Simulation summary

BaSr₂Mg₆N₆ (P3̄1m, #162)
functional: r2SCAN meta-GGA
crystallographic density D_x: 4.052 g cm⁻³
mean nearest-neighbor separation: 2.272 Å
a-axis length: 6.297 Å
lattice parameter c: 6.472 Å
average distance from Sr to its 6 nearest neighbors: 2.791 Å
average distance from Ba to its 6 nearest neighbors: 2.817 Å

Sc2AlN3 (Immm), at 2.5 GPa
functional: DFT (PBEsol)
remark: without LO-TO splitting
highest optical phonon frequency at Γ: 632 cm^-1

CaBeF₄ (I4₁/a, #88), shear strain of +5.4% between the [110] and [001] directions
functional: r2SCAN meta-GGA
calculated minimum direct energy gap: 9.066 eV

SnGe₃C₂ (P3m1, #156), (0001) biaxial strain, ε = -1.6%
functional: PET-OMAD-S (machine-learned potential)
remark: without LO-TO splitting
highest optical phonon frequency at Γ: 667 cm^-1

In₂AlGa₃N₆ (P1, #1)
functional: r²SCAN+D3(BJ)
average electronic part of the relative permittivity: 5.939
orientationally averaged refractive index in the long-wavelength limit: 2.437

KScHf2O6 (Imm2)
functional: DFT (PBEsol)
m_e*: 1.60 m₀

Nb2BP (P63/mmc)
functional: HSE06 hybrid DFT
remark: without LO-TO splitting
highest optical phonon frequency at Γ: 636 cm^-1

Al₃Y₂GaN₆ (P6̄m2, #187)
functional: DFT (PBEsol)
C13: 106.5 GPa
C33: 293.8 GPa
C44: 129.1 GPa
Poisson's ratio (Voigt–Reuss–Hill average): 0.323
speed of sound (longitudinal, polycrystalline): 7.393 km/s
isotropic aggregate V_S: 3.779 km/s

PdCuAl₂ (Fm3̄m, #225)
functional: HSE06 hybrid DFT
density of states within about 0.2 eV of the Fermi energy: 0.167 states/eV per atom
mean Fermi velocity ⟨v_F⟩: 14.66 10⁵ m/s

MgZrCo4 (F-43m)
functional: EAM (force field)
speed of sound (longitudinal, polycrystalline): 5.863 km/s
isotropic aggregate V_S: 2.938 km/s
Debye characteristic temperature from elastic data: 406.3 K

BaPbSe₂ (P4/mmm, #123)
functional: r2SCAN meta-GGA
remark: without LO-TO splitting
highest optical phonon frequency at Γ: 154 cm^-1

AuBiF₄ (I4₁/amd, #141)
functional: r2SCAN meta-GGA
cell volume per atom: 15.5 Å3/atom